r2SCAN meta-GGA gives Zr₆FeTeS (space group P6̄, no. 174) an electronic DOS in a window of about ±0.2 eV centered on the Fermi energy of 0.763 states/eV per atom. DFT (PBEsol) gives Fe₅Co₄Ni (space group P4/mmm, no. 123) (at the lattice parameters of Fe₅Co₄Pt) an electronic DOS in a window of about ±0.2 eV centered on the Fermi energy of 0.890 states/eV per atom, a spin polarisation near the Fermi level of -64.00 % and a maximum local spin moment of 2.754 μ_B. DFT (PBEsol) predicts that NaAuS₂ (space group I4₁/amd, no. 141) has an electronic DOS in a window of about ±0.2 eV centered on the Fermi energy of 0.269 states/eV per atom. PBE+SOC gives zinc silicon diphosphide (ZnSiP₂) (space group P4/mmm, no. 123) an electronic DOS in a window of about ±0.2 eV centered on the Fermi energy of 0.392 states/eV per atom. DFT (PBEsol) predicts that PtCu (space group P4/mmm, no. 123) (under 12 GPa) has an electronic DOS in a window of about ±0.2 eV centered on the Fermi energy of 0.872 states/eV per atom and a mean carrier speed at the Fermi energy of 4.073 10⁵ m/s. DFT (PBE) predicts that Zr2CSn MAX phase (space group P63/mmc) (+1.5% biaxial strain in the (0001) plane, other dimensions held) has an electronic DOS in a window of about ±0.2 eV centered on the Fermi energy of 0.395 states/eV per atom. DFT (PBE) predicts that CoAgSn₂ (space group Pmn2₁, no. 31) has an electronic DOS in a window of about ±0.2 eV centered on the Fermi energy of 0.581 states/eV per atom. DFT (PBEsol) predicts that TaMo (space group Cmmm, no. 65) has an electronic DOS in a window of about ±0.2 eV centered on the Fermi energy of 0.697 states/eV per atom and a mean carrier speed at the Fermi energy of 6.717 10⁵ m/s. DFT (PBEsol) gives IrPtAl2 (space group P4/mmm) an electronic DOS in a window of about ±0.2 eV centered on the Fermi energy of 0.395 states/eV per atom, a mean carrier speed at the Fermi energy of 5.418 10⁵ m/s, a Drude plasma energy ħω_p averaged over directions of 6.185 eV, a basal-plane Drude plasma energy ħω_p of 6.953 eV, a bare c-axis plasma frequency ωp,c of 4.252 eV and an orientation-averaged ρλ product of 10.32 10⁻¹⁶ Ω m². r2SCAN meta-GGA gives palladium monosilicide (PdSi) (space group P6₃/mmc, no. 194) an electronic DOS in a window of about ±0.2 eV centered on the Fermi energy of 0.453 states/eV per atom, a mean carrier speed at the Fermi energy of 7.140 10⁵ m/s, a modulus of rigidity (Hill average) of 32.89 GPa, an isotropic Young's modulus in the Voigt–Reuss–Hill (VRH) scheme of 92.36 GPa, a ΔE relative to P213 of -56.19 meV per atom and a Poisson's ratio (Voigt–Reuss–Hill average) of 0.404. rev-vdW-DF2 predicts that MnAsTe₃ (space group C2/m, no. 12) (at the lattice parameters of MnPTe₃) has an electronic DOS in a window of about ±0.2 eV centered on the Fermi energy of 0.474 states/eV per atom and a maximum local spin moment of 2.566 μ_B. SCAN gives PtNiGeSi (space group Pm) (at 5 GPa) an electronic DOS in a window of about ±0.2 eV centered on the Fermi energy of 0.308 states/eV per atom. AM05 predicts that B1 titanium(IV) carbide has an electronic DOS in a window of about ±0.2 eV centered on the Fermi energy of 0.152 states/eV per atom, a mean carrier speed at the Fermi energy of 5.525 10⁵ m/s, a modulus of rigidity (Hill average) of 189.8 GPa, an isotropic Young's modulus in the Voigt–Reuss–Hill (VRH) scheme of 461.4 GPa, a C11 of 564.8 GPa and a C12 of 123.2 GPa. When TiC (Fm-3m) is measured, the shear modulus is 186 GPa (single crystal, 298 K, carbon-deficient, C/Ti 0.91), the Young's modulus is 451 GPa (NaCl type, 298 K), the C11 is 500 GPa (cubic, single crystal, 298 K) and the C12 is 113 GPa (cubic, single crystal, 298 K). DFT-LDA predicts that W₂IrPt (space group Pmm2, no. 25) (-1.5% (100) biaxial strain) has an electronic DOS in a window of about ±0.2 eV centered on the Fermi energy of 0.504 states/eV per atom and a mean carrier speed at the Fermi energy of 5.085 10⁵ m/s. rev-vdW-DF2 predicts that GeSiCSn (space group P3m1, no. 156) has an electronic DOS in a window of about ±0.2 eV centered on the Fermi energy of 0.071 states/eV per atom. revTPSS predicts that Zr2VCo3Si3 (space group Amm2) has an electronic DOS in a window of about ±0.2 eV centered on the Fermi energy of 0.754 states/eV per atom. r2SCAN meta-GGA gives Ni₃Al₂Sb₂ (space group Cm, no. 8) an electronic DOS in a window of about ±0.2 eV centered on the Fermi energy of 0.399 states/eV per atom. LDA (VWN) predicts that KPrH₂ (space group P3̄m1, no. 164) (under 1.5 GPa) has an electronic DOS in a window of about ±0.2 eV centered on the Fermi energy of 2.506 states/eV per atom, a mean carrier speed at the Fermi energy of 0.803 10⁵ m/s, a spin polarisation near the Fermi level of 80.47 % and a maximum local spin moment of 2.213 μ_B. r2SCAN meta-GGA gives Li₆CSe (space group P6̄m2, no. 187) (under 3 GPa) an electronic DOS in a window of about ±0.2 eV centered on the Fermi energy of 0.086 states/eV per atom. DFT-LDA predicts that AgGaSSe (space group P6̄m2, no. 187) has an electronic DOS in a window of about ±0.2 eV centered on the Fermi energy of 0.451 states/eV per atom. DFT (PBEsol) predicts that SrCaCo₂O₅ (space group Pmmm, no. 47) (-1.6% (001) biaxial strain) has an electronic DOS in a window of about ±0.2 eV centered on the Fermi energy of 0.634 states/eV per atom, a spin polarisation near the Fermi level of -86.90 %, a maximum local spin moment of 1.986 μ_B, an energy difference ΔE with respect to the unstrained lattice of 5.679 meV per atom and an avg. in-plane stress (+ = tension) of -5.010 GPa. DFT (PBEsol) predicts that manganese nickel nitride (Mn₃NiN) (space group Pm3̄m, no. 221) (under uniaxial strain of -0.75% in the [001] direction) (remark: doubtful) has an electronic DOS in a window of about ±0.2 eV centered on the Fermi energy of 1.053 states/eV per atom. DFT (PBEsol) predicts that ScAu₂ (space group I4/mmm, no. 139) has an electronic DOS in a window of about ±0.2 eV centered on the Fermi energy of 0.354 states/eV per atom, a mean carrier speed at the Fermi energy of 5.750 10⁵ m/s, a Drude plasma energy ħω_p averaged over directions of 4.541 eV, a basal-plane Drude plasma energy ħω_p of 4.739 eV, a bare c-axis plasma frequency ωp,c of 4.117 eV and an orientation-averaged ρλ product of 16.14 10⁻¹⁶ Ω m². DFT (PBE) predicts that Ba₃Hf₃Al₂P₂ (space group P4̄m2, no. 115) has an electronic DOS in a window of about ±0.2 eV centered on the Fermi energy of 1.510 states/eV per atom.